Simulation summary

the reaction NiCl2* → NiCl* + Cl* on Ni-terminated δ-Ni2Si(100) (axes b < a < c) precovered with 22.9 Ni per nm², 1.05 nm² cell by r2SCAN+rVV10//rev-vdW-DF2 (remark: the same calculation in rev-vdW-DF2 missed its lab check on clean surfaces' barriers; may include the slab's own magnetism; no saddle was found on the path) => energy of the proposed path's top above the separately adsorbed products 0.10 eV, energy of the proposed path's top relative to the gas-phase reactant -4.39 eV, energy of the proposed path's top less that on the clean surface, both relative to the gas -0.93 eV
reaction IrF* → Ir* + F* on Al/Ir-terminated IrAl(110) precovered with 15.6 Al per nm², 1.02 nm² cell by RPBE//rev-vdW-DF2 (remark: the surface itself rearranges; no saddle, as the path falls straight to the products) => energy of the proposed path's top above the separately adsorbed products 1.19 eV
reaction H2O2* → 2 OH* on Mo(110) precovered with 1.1 PhMe per nm², 1.75 nm² cell by optB88-vdW//rev-vdW-DF2 (remark: the same calculation in rev-vdW-DF2 missed its lab check on clean surfaces' barriers; a lower path, on which other bonds change too, may exist; no saddle, as the path falls straight to the products; a reactant or product has no intact minimum) => energy of the proposed path's top above the separately adsorbed products 5.17 eV, energy of the proposed path's top relative to the gas-phase reactant -1.04 eV
CHCCHCC* ⟶ CHCC* + CHC* on Al/Co-terminated CoAl(110) with an O areal density of 6.6 atoms per nm², 0.91 nm² cell by r2SCAN+rVV10//rev-vdW-DF2 (remark: the same calculation in rev-vdW-DF2 missed its lab check on clean surfaces' barriers; the energy of spin polarization is rev-vdW-DF2's; the layer rearranges into a higher form than its reference, and a lower one may exist; the barrier may be far too high, as the top wasn't joined to the reactant; no saddle, as the path falls straight to the products; the slab's lower magnetic state isn't used) => energy of the proposed path's top above the separately adsorbed products 2.03 eV
the reaction Si3H8* → SiH3SiH2SiH2* + H* on Si-terminated Mo3Si(110) precovered with 5.9 I per nm², 1.35 nm² cell by r2SCAN+rVV10//rev-vdW-DF2 (remark: the same calculation in rev-vdW-DF2 missed its lab check on clean surfaces' barriers; the barrier may be far too high, as the top wasn't joined to the reactant; getting through the layer probably has a higher barrier; no saddle, as the path falls straight to the products) => energy of the proposed path's top above the separately adsorbed products 0.44 eV, energy of the proposed path's top relative to the gas-phase reactant 0.51 eV
reaction AlH(CH3)2* → AlH(CH3)* + CH3* on Al-terminated γ-TiAl(110) precovered with 7.3 I per nm², 1.37 nm² cell by RPBE//rev-vdW-DF2 (remark: the surface itself rearranges; an adsorbed state may be short-lived; the layer rearranges into a lower form than its reference; the layer has a lower arrangement that the search missed; the barrier may be too high, as the path starts above the reactants' lowest state; counts from the reactant's rearranged layer; the top may be too high, as its layer is in a higher form than the reactant's; the search may have missed a lower arrangement of the layer; may include a further rebuilding of the surface; no saddle was found on the path) => energy of the proposed path's top above the separately adsorbed products 0.78 eV
surface reaction H2(a) → 2 H(a) on rhodium (211) precovered with 2.2 MeCp per square nanometre, 1.78 nm² cell by rev-vdW-DF2 (remark: this method missed its lab check on clean surfaces' barriers; no saddle, as the path falls straight to the products) => energy of the proposed path's top above the separately adsorbed products 0.64 eV
the reaction AlH(CH3)2* → AlH(CH3)* + CH3* on Al-terminated RuAl(100) precovered with 3.1 (Cp) per nm², 1.61 nm² cell by r2SCAN+rVV10//rev-vdW-DF2 (remark: the same calculation in rev-vdW-DF2 missed its lab check on clean surfaces' barriers; no saddle, and the path may rise further) => energy of the proposed path's top above the separately adsorbed products 0.67 eV